Calculated properties

According to rSCAN, AlRh₂Mo [P4/mmm, no. 123] has a DOS within ~0.4 eV of E_F of 0.426 states/eV per atom.
At the r2SCAN+D3(BJ) level, a neutral vacant Mo site (site 1 of 6) in Mo₁₄NbTi [Cmmm, no. 65] (32 atoms per supercell) shows a DOS within ~0.4 eV of E_F of 0.646 states/eV per atom.
At the DFT-LDA level, neutral antisite Si on the Au sublattice (5-fold site) in Al₄Au₂YSi [P4/nmm, no. 129] (32 atoms per supercell) shows a DOS within ~0.4 eV of E_F of 0.316 states/eV per atom.
According to SG4, the (101) surface of ScMo2Al4 [I4/mmm] (12.3 Å film) (remark: doubtful: it includes the strain energy of another functional's geometry) has a surface energy per unit area of 2.04 J/m^2.